4H-carborundum, vanadium dopant on a silicon site, 4H, site Si_k, q = -1, 2S = 2, no phonon-carrier scattering, directional avg. by r²SCAN + T-matrix and Boltzmann transport (remark: this method missed its lab check on dopants that give free carriers; the defect's scattering is probably a little low; leaves out scattering by the defect's spin or reorientation) -> k_L (300 K, defect conc. 1e17 cm⁻³) 427 W m-1 K-1, κ_L at 300 K with 1 × 10¹⁸ defects/cm³ 417 W m-1 K-1, lattice thermal conductivity at 300 K for a defect concentration of 1 × 10¹⁹ cm⁻³ 357 W m-1 K-1, phonon thermal conductivity at 300 K and a defect density of 1 × 10²⁰ cm⁻³ 220 W m-1 K-1, κ_ph (T = 300 K, n_def = 1 × 10²¹ cm⁻³) 102 W m-1 K-1
AlMe3 adsorbed on hydroxylated α-Al2O3(1-102), with 4.1 terminal OH and 4.1 bridging OH per nm², coverage 0.82 × 10¹⁴ cm⁻², molecular state by r²SCAN+rVV10 (remark: not checked against measurements; at best metastable, as a reacted form is lower in r2SCAN+rVV10) -> energy of adsorption from one-half of an isolated hexamethyldialuminum molecule -1.32 eV